With r2SCAN+rVV10, we obtain for ordered Cd0.25Hg0.25Zn0.5S0.75Se0.25 (Cm, #8) a harmonic mean of the directional hole effective masses of 0.315 m₀.